Simulation summary

When Ru6CrSc5 in Immm is calculated with r2SCAN, the mean spins with what they induce (Cr) is 1.37 μB.
We ran r2SCAN on CuPtPdSc in I-4m2 (remark: metallic, and in good metals electrons carry most of the heat) and found that its bulk over shear modulus is 2.67, its longitudinal sound speed is 4.67 km/s, its transverse sound speed is 2.34 km/s, its mean sound speed is 2.62 km/s, its Debye temperature is 315 K and its minimum lattice thermal conductivity is 0.85 W/(m K).
When C4H8Br4STe in P-1 is calculated with r2SCAN+rVV10, the distance to the next valence band is 0.01 eV.
We ran r2SCAN on Ni3FeMo2 in P63/mmc and found that its Curie temperature is 1060 K, its mean field temperature is 1320 K, its Curie Weiss temperature is 1320 K and its magnon bandwidth is 166 meV.
When Rb3NpF6 in P21/c is calculated with r2SCAN+U, the energy of formation is -3.39 eV/atom.
When SnAu2BaSe4 in I222 is calculated with r2SCAN+rVV10, the gap slope with pressure is -144 meV/GPa, the calculated gap slope with log volume is 4.51 eV, the calculated least direct gap slope with log volume is 4.70 eV and the hydrostatic bulk modulus is 31.3 GPa.
When ZnAlSn in P4/nmm is calculated with r2SCAN, the mean Bader charge (Zn) is -0.64 e, the mean Bader charge (Al) is 0.62 e and the mean Bader charge (Sn) is 0.02 e.
We ran r2SCAN+U on Ti2Fe4O9 in P-1 and found that its elastic constant (C11) is 331 GPa, its elastic constant (C12) is 135 GPa, its elastic constant (C13) is 154 GPa, its elastic constant (C22) is 282 GPa, its elastic constant (C23) is 147 GPa and its elastic constant (C33) is 264 GPa.
We ran r2SCAN+rVV10 on RbHI in C2/m and found that its distance to the next valence band is 0.05 eV.
We ran r2SCAN+rVV10 on ScAlCl6 in C2 and found that its quadrupole coupling size (Al) is 0.580 MHz and its highest NQR line (Al) is 0.167 MHz.
We ran r2SCAN on Ga5Ru6Mn in Cmmm and found that its electrons per atom (filled shells, Ga 4p) is 2.1 and its band centre from the Fermi level (filled shells, Ga 4p) is -3.89 eV.
We ran r2SCAN on RhBiTe in P21/c and found that its plasma frequency is 2.34 eV, its rms Fermi velocity is 4.76 ×10⁵ m/s, its resistivity times mean free path is 44.3 ×10⁻¹⁶ Ω m², its lowest plasma frequency is 2.03 eV, its highest plasma frequency is 2.54 eV and its resistivity times mean free path along best axis is 38.5 ×10⁻¹⁶ Ω m².